Computed values

an O vacancy near the interface of monoclinic HfO2(001) on amorphous SiO2, 1.7 Å into the monoclinic HfO2 from interface 2, at a site bonded to 3 Hf by HSE06 (remark: one site in one model; not converged with the cell's size; this method missed its lab check) → Hubbard U of the defect level, U_eff, with q = +1 as the middle charge state 0.02 eV
sinoite (Si₂ON₂), Ta in an interstitial position (Taᵢ) by DD-RSH-CAM (remark: a lower state may be missing; spin-orbit coupling matters here, and is left out; less sure for a partly filled d or f shell; a charge may not be stable; an unsure finite-size correction; the carriers may be the host's own; the host's gap may be too wide; this method missed its lab check) → (5-/3-) thermodynamic transition level above the valence band edge 8.10 eV, (5-/3-) thermodynamic transition level below the conduction band edge 0.01 eV
bare Pt(111), reaction Ru(tmm)(CO)3 → Ru(tmm)(CO)2* + CO* (Ru(tmm)(CO)3 = tricarbonyl(trimethylenemethane)ruthenium) at a full inhibitor layer of ethanol (bound by EtOH → C2H5O* + ½ H2; 4.2 per nm²), 1.67 nm² cell, gas at 10 Pa by transition-state theory on optB88-vdW//r2SCAN+rVV10 (remark: not checked against measurements; from a constrained structure, not a true saddle; the reference layer relaxed to a lower form; the top may be a constrained point on the way into the layer; with estimated vibrations) → log10(net TOF / s⁻¹) at 150 °C, without competing reactions -25.9, log10(net TOF / s⁻¹) at 250 °C, without competing reactions -21.3, log10(net TOF / s⁻¹) at 350 °C, without competing reactions -18.2
elementary step Al(CH₃CH(CH₂)CH₃)(acac)_ad → Al(acac)_ad + CH₃CH(CH₂)CH₃_ad on the Al/Rh-terminated (110) face of RhAl, acac: acetylacetonate by optB88-vdW//rev-vdW-DF2 (remark: this method puts whole depositions too far uphill) → reaction energy with each species adsorbed separately 0.30 eV
N_O defect in amorphous InGaZnO₄ with a low mass density of 4.75 g cm⁻³, O site with initial bond lengths O–Ga 1.84 and 2.02 Å, O–In 2.25 Å, O–Zn 2.35 Å, Fermi level at the CBM, chemical potentials from ½N₂ and ½O₂ by HISS (remark: a learned potential made the glass; not checked against measurements, and a related check on crystals missed; a single hole may be bound too weakly; one site in one model) → energy of formation for charge state 0 4.74 eV
the gas-phase dissociative electron attachment e⁻ + AlH3(PMe3) → AlH2(PMe3) + H⁻ by CCSD(T)//ωB97X-D3(BJ) (remark: not checked against measurements) → thermodynamic threshold (T = 0 K) 2.86 eV
OH-terminated amorphous Al₂O₃ (7.2 OH nm⁻²), C atom (bonded to 3 H and C) of intact adsorbed EtCOOH, surface concentration Γ = 0.90 nm⁻² by HSE06 ΔSCF on r2SCAN+rVV10 geometries (remark: not checked against measurements; one small patch, and a learned potential made the glass; the surface is metastable, as it has a lower form) → core-level C 1s binding-energy shift (relative to C bonded to 3 H and C in gaseous EtCOOH) -0.36 eV
hydrogen-containing 52.2° asymmetric Σ75 boundary with GB planes (3 4̄ 0) and (2 1̄1 10) in bcc tungsten, lowest configuration found in the search, areal density 2.66 solute atoms/nm² by r2SCAN + Landauer transport (remark: this method missed its lab check on pure metals' clean boundaries) → change in specific resistance relative to the clean grain boundary 0.014 fΩ m², areal resistance 1.64 fΩ m², mean electron reflectance with the (3 4̄ 0) grain as the incident side 57.0 %, mean electron reflectance with the (2 1̄1 10) grain as the incident side 57.4 %, Landauer conductance per unit cross-sectional area 0.3490 ×10¹⁵ S/m²
the reaction cyclo[CH2CH2CH2CH2CH2CH]* → cyclo[CH2CH2CH2CH2CHCH]* + H* on Rh(211) by RPBE//rev-vdW-DF2 → activation barrier relative to the adsorbed reactant 0.33 eV
Si–Si bond-breaking reaction of HF₂⁻ with SiH₃-SiH₃, a cluster model for silicon, in water, 1 M etchant, 3 more waters treated explicitly, associative channel by r2SCAN-D4/SMD//B3LYP-D4 (remark: this method missed its lab check) → ΔG of the reactant complex vs. separated reactants (25 °C) 26.5 kJ/mol, Gibbs free energy of the first transition state (Si-F bond formation and 2 H transfers) relative to the separated reactants at 25 °C 62.2 kJ/mol, ΔG of the first intermediate (adduct) vs. separated reactants at 25 °C 56.6 kJ/mol, relative Gibbs energy ΔG of INT2 (bond cleaved, incoming group bound to the central atom, 25 °C, separated reactants as zero) 93.1 kJ/mol, ΔG(isolated reactants → IM3) at 25 °C (bond broken and new group on the center in IM3) 89.1 kJ/mol, ΔG of the product complex vs. separated reactants (25 °C) -66.3 kJ/mol
TiSi2 (Cmcm), randomly placed Ti vacancies, 12.1 per 100 lattice sites, or 36% of the Ti sites by r2SCAN on PBEsol geometries (remark: a cell changed shape, which a film might not allow) → g(E_F), electronic density of states per atom at the Fermi level 0.36 states/(eV atom)
gas-phase electron-impact dissociative ionization e + BCl₃(AsH₃) → BCl₂(AsH₃)⁺ + Cl + 2e by PBE0-D3(BJ)//ωB97X-D3(BJ) (remark: not checked against measurements) → thermodynamic threshold (T = 0 K) 10.59 eV
product-side complex on the gas-phase ligand-exchange pathway from WF₆ + Zn(C₂H₅)₂ to W(C₂H₅)F₅ + Zn(C₂H₅)F, spin-zero state by PW6B95-D3(BJ)//ωB97X-D3(BJ) (remark: not checked against measurements) → H − H(separated reactants) at 298 K -70.2 kJ/mol
amorphous SiO₂ surface with an OH density of 4.1 nm⁻², reaction MoOF4 → MoOF3* + F* (opening one of the surface's Si-O bonds), lateral cell area: 1.45 nm² by r2SCAN+rVV10 (remark: one patch of a glass that a learned potential made; the slab has a lower form) → d_TS(Mo–O) of the bond formed in the reaction 2.24 Å, d_TS(F–Si) of the bond formed in the reaction 1.94 Å, Mo–F separation at the saddle point for the bond that breaks 1.99 Å, O–Si separation at the saddle point for the bond that breaks 1.78 Å, lower bound for the imaginary normal-mode frequency of the first-order saddle point 58 cm⁻¹
the second transition state in the aqueous cleavage of the Si-O bond of C6H18O3Si3 (SMILES C[Si]1(C)O[Si](C)(C)[O:2][Si:1](C)(C)O1, between its mapped atoms) by OH⁻, 3 further explicit waters, etchant at 1 mol/L, associative path; at this point: Si-O breaks by B3LYP-D4/C-PCM → internuclear distance of the scissile Si–O bond to the leaving group 2.179 Å, modulus of the imaginary frequency ω_i 101 cm⁻¹
Mo((CH3)3CN)2(HN(CH3)2)(N(CH3)2)(NH) adsorbed on Mo/N-terminated β-Mo2N(001) by optB88-vdW//rev-vdW-DF2 (remark: the same calculation in rev-vdW-DF2 missed its lab check) → formation energy relative to Mo(s), CH₄(g), NH₃(g) and H₂(g) 4.82 eV
amorphous In-Ga-Zn oxide (In:Ga:Zn = 2:2:1), In atom (bonded to 6 O and 1 H; to 6 O without the defect; 2.08 Å from the defect) at interstitial H (charge -1; as H on metal; nearest metals Zn at 1.9 Å, In at 1.9 Å, In at 2.1 Å, In at 3.2 Å and In at 3.3 Å) by HSE06 on r2SCAN geometries (remark: such values missed their lab check, which had only other elements; a learned potential made the glass; usually not the lowest form at this charge; the sign means little, as η is near 1) → ¹¹⁵In NMR quadrupolar coupling parameter C_Q -133 MHz
outward diffusive transport of O at the mixed Ni–Si termination of NiSi(111), axes b < a < c, the most weakly bound atom of an adsorbed layer of 5.2 O atoms/nm² (4 per cell), with the others left on the surface, from its most stable site 2.15 to 4.3 Å deep to that up to 2.15 Å deep by RPBE + harmonic transition-state theory on rescaled rev-vdW-DF2 geometries and vibrations (remark: not checked against measurements; the layer reconstructs the surface, and other reconstructions may be lower; a lower route may have been missed) → log10 k (k in s⁻¹) at 200 °C 3.2, log10 k (k in s⁻¹) at 300 °C 5.0, log10 k (k in s⁻¹) at 400 °C 6.2
gas-phase reaction CH3C(O)CHCCH2 → CH3CO + CH2CCH by r2SCAN-D4//PBE0-D3(BJ) (remark: not checked against measurements) → reaction enthalpy Δ_rH at T = 298 K 301.5 kJ/mol
aqueous-phase hydrolysis of the Ga-As linkage by H₃O⁺ in the Ga(OH)₂(H₂O)-AsH₂ cluster representing GaAs, 1 M etchant, +4 explicit H2O, hydrolytic cleavage by ωB97M-V/SMD//B3LYP-D4 (remark: this method missed its lab check; no saddle was found, so a constrained structure stands in for it; in ωB97M-V/SMD it lies below a neighboring minimum, so is no barrier from that side; includes the metal's uptake of water; the metal may hold too few waters) → Gibbs free energy change ΔG on going from the separated reactants to the second TS (Ga–As scission) at 25 °C 2.5 kJ/mol
polar orthorhombic (Pca21) ZrO2 with Nb on 3.12% of the cation sites and N on 1.56% of the anion sites, stress-free, one quasi-random Zr31NbO63N cell by r2SCAN (remark: not checked against measurements) → isotropic aggregate bulk modulus, (K_V + K_R)/2 202 GPa, arithmetic mean of the Voigt and Reuss shear moduli 106 GPa
InAl₇N₈ (Cm), Ca substituting for In (CaIn), chemically ordered alloy by DD-RSH-CAM → nearest-neighbour distance d_NN of Ca (neighbour: N), charge +2 2.13 Å, Ca off-site displacement, q = +2 0.11 Å, nearest-neighbour distance d_NN of Ca (neighbour: N), charge +1 2.16 Å, Ca off-site displacement, q = +1 0.15 Å, nearest-neighbour distance d_NN of Ca (neighbour: N), charge 0 2.16 Å, Ca off-site displacement, q = 0 0.12 Å
gas-phase reaction RuCpEt(CO)2 + SiH4 → RuCpH(CO)2 + SiH3Et by ωB97M(2)//PBE0-D3(BJ) (remark: not checked against measurements) → reaction enthalpy ΔH_r at T = 298 K -55.8 kJ/mol
acetic acid adsorbed on Si(100)-(2×1), with one Cl on each dimer atom, molecular adsorption, coverage 0.85 nm⁻² by HSE06-D3//r2SCAN+rVV10 (remark: not checked against measurements) → adsorption energy, defined as E(adsorbate/surface) − E(surface) − E(free adsorbate) -0.22 eV
H2NCH2CH2NH2-assisted aqueous reaction Si(NH₂)₂F-NHSiH₃ + H2O (Si–N cleavage, silicon nitride cluster model), 1 M etchant, 3 more waters treated explicitly, associative channel by LC-ωPBE-D3(BJ)/SMD//B3LYP-D4 (remark: this method missed its lab check) → Gibbs energy ΔG at 25 °C of the third intermediate (an adduct) referenced to infinitely separated reactants 12.4 kJ/mol, ΔG of the product complex vs. separated reactants (25 °C) -38.7 kJ/mol
(111) CdF₂, reaction Cd* + 2 F* + CH4(g) → Cd vacancy + CdF(CH3)(g) + HF(g) at a top Cd atom (originally bonded to 7 F), lateral cell area of 1.50 nm² by RPBE//r2SCAN+rVV10 (remark: r2SCAN+rVV10 missed its lab check on which materials etch) → net reaction energy per atom removed 2.86 eV
HfO₂ (polar orthorhombic, No. 29) doped with Gd and Nb on 6.25% and 6.25% of the cation sites respectively, stress-free boundary conditions, one quasirandom Hf₂₈Gd₂Nb₂O₆₄ simulation cell, whole-cell polarization switching that swaps polar and spacer layers by r2SCAN+rVV10 → mean anion displacement between the two polarization states, relative to the cations 0.573 Å, effective charge of an anion over its travel -1.96 e
monoclinic HfO₂, K in an interstitial position (Kᵢ) by HSE06 → nearest-neighbour distance d_NN of K (neighbour: O), charge +1 2.22 Å, nearest-neighbour distance d_NN of K (neighbour: O), charge 0 2.24 Å
bare TiN(100), reaction [C5H4N]* + Ru(EtCp)(dmpd) → dmpd* + [C5H4N]Ru(EtCp)* (Ru(EtCp)(dmpd) = (2,4-dimethylpentadienyl)(ethylcyclopentadienyl)ruthenium) at a full inhibitor layer of pyridine (bound by pyridine → C5H4N* + ½ H2; 4.5 per nm²), less one molecule per cell,, 1.78 nm² cell, gas at 10 Pa by transition-state theory on optB88-vdW//r2SCAN+rVV10 (remark: not checked against measurements; a structure isn't fully relaxed; from a constrained structure, not a true saddle; its electronic state is in doubt; the final products' energy is unknown; with estimated vibrations) → log10(net TOF / s⁻¹) at 150 °C, without competing reactions -72.2, log10(net TOF / s⁻¹) at 250 °C, without competing reactions -58.7, log10(net TOF / s⁻¹) at 350 °C, without competing reactions -49.5
anatase-type TiO₂ doped with 1 Ti-site P and 1 O-site N per 8 formula units, most stable configuration found, fully relaxed cell, P1 symmetry, ideal anatase axes with a ≤ b by r2SCAN+rVV10 (remark: not checked against measurements) → lattice parameter a 3.698 Å, b-axis lattice constant 3.831 Å, c-axis length 9.681 Å, V_f.u. 34.29 Å^3, largest cell-angle deviation Δθ_max from 90° 0.7 deg
a-InGaZnO (In:Ga:Zn = 1:3:2), O atom (bonded to 2 Ga and 2 Zn at 1.95 to 2.06 Å), pristine structure from quench run 3 by r2SCAN with semicore states (remark: such values missed their lab check; a learned potential made the glass; the sign means little, as η is near 1) → C_Q(¹⁷O) -1.58 MHz
the Σ27 (115)[1-10] symmetric tilt grain boundary in rock-salt TiC by PBEsol (remark: not checked against measurements) → ideal work of separation 3.32 J m⁻²